1. In6C3TeS2 (space group Cm, No. 8): DFT (PBE) formation energy referenced to the R3m phases of In2CTe and In2CS 6.460 meV per atom